Task: estimate the LAK with a full core hole on r²SCAN geometries result for an O atom (neighbours Ga at 1.97 Å (which has 4 O), Zn at 2.03 Å (5 O), In at 2.09 Å (5 O), In at 2.33 Å (4 O); 2.39 Å from the defect) at an O vacancy (charge 0; the missing O was bonded to 1 In, 2 Ga and 1 Zn; nearest metals In at 1.6 Å, Zn at 2.0 Å, Ga at 2.3 Å, Ga at 2.5 Å and Ga at 2.8 Å) in InGaZnO4 with an amorphous structure (broadening of 1 eV, energy axis shifted so the ZnO peak matches experiment) (remark: such values missed their lab check; a learned potential made the glass).
Answer: O K-edge onset energy (σ = 0.25 Mb) 531.59 eV, spectral centroid Ec of the oxygen K-edge absorption in the range 528 to 548 eV 538.82 eV, O K-edge NEXAFS peak position (1st of 3) 534.1 eV, hν at the 2nd of 3 O K-edge absorption maxima 538.3 eV and energy of the 3rd of 3 peaks in the O K-edge XAS spectrum 542.9 eV